First-principles data

RPBE + dilute-defect thermodynamics gives RhSi (rhodium monosilicide) (space group #62) (0.2 at.% excess Si) (remark: the same calculation in r2SCAN missed its lab check on diffusion in compounds; a lower path may exist) an Ea,eff(V_Rh, ∥b, 300 °C), formation + migration of 3.14 eV, an apparent b-axis diffusion activation energy at 300 °C, Rh antisite–vacancy complex mechanism, formation plus migration of 9.26 eV, an apparent b-axis diffusion activation energy at 300 °C, Si antisite–vacancy complex mechanism, formation plus migration of 2.54 eV and an effective diffusion activation energy parallel to b at 300 °C, divacancy mechanism, including formation and migration terms of 4.46 eV.